First-principles data

At the r²SCAN+rVV10 level, the reaction Nb-O + H2S → Nb-SH + H-O of one molecule with one Nb-O bond in non-crystalline Nb2O5 (at one 1.94 Å bond picked as typical, with the attacked Nb bonded to 7 O, and the leaving O to 2 Nb at an angle of 166° to the bond, at the transition state) (remark: a learned potential made the glass; other bonds change too; the attacked bond doesn't fully break) shows a net Bader charge of the niobium atom under attack of 2.79 e, a Bader charge on the leaving O atom of -1.14 e, a net Bader charge on the reacting molecule's S of -0.28 e and a transferred-H Bader charge of 0.37 e.